DFT results

Pd$_{5}$PtTi$_{2}$ (Pbam) was studied in r²SCAN, where its wavelength (dip in reflectance) equals 460 nm and its reflectance (dip in reflectance) equals 56 %.